## Zn3Ti2N4 (space group I4/mmm)
r2SCAN results
formation energy: -0.71 eV per atom

## tetragonal As4Te6 (space group #82)
r2SCAN+D4 results
formation energy: 0.09 eV per atom
experiment: As2Te3 (C2/m): formation enthalpy -9 kcal/mol (298 K)

## Be6AsP3 (space group I41md)
r2SCAN results
formation energy: -0.29 eV per atom

## tetragonal AgGa4P3Se2 (space group #115)
r2SCAN+rVV10 results
formation energy: -0.50 eV per atom

## hexagonal HfZr3W3 (space group #183)
r2SCAN results
formation energy: 0.02 eV per atom

## Zr (space group Fmmm), no spin
r2SCAN results
formation energy: 0.11 eV per atom

## orthorhombic Cs2Au2Sn (space group #43)
HSEsol results
formation energy: -0.34 eV per atom

## tetragonal MgSe (space group #136)
r2SCAN results
formation energy: -1.44 eV per atom
experiment: MgSe (phase not stated): formation enthalpy -272.9 kJ/mol, or -1.414 eV/atom